Simulation summary

Within r2SCAN+rVV10, Cl-covered cubic TaN(100) at a coverage of 10.4 Cl atoms/nm², starting from the clean surface (simulation cell with a 0.77 nm² cross-section parallel to the surface) (remark: a rebuilt layer, which a real surface needn't reach; from a provisional projection; r2SCAN+rVV10's magnetism here may be an artefact; the slab may be too thin; the starting surface has a lower form) is found to have an ICOHP(Cl-Ta), mean for added Cl bonded to 1 Ta of -5.66 eV and a mean Cl-Ta bond order (ICOBI) for added Cl bonded to 1 Ta of 0.93.